compound & symmetry & theory & calculated bandgap energy [eV] \\
\hline
Cs$_2$ZrO$_3$ & Cmcm & GW (G0W0@r2SCAN) & 6.16 \\